First-principles data

compound, space group, method, "E_mix (ref. ScAlO3 and YAlO3, both R32) [meV atom⁻¹]"
Al2O6ScY, "R3, rhombohedral", DFT-LDA, -23.19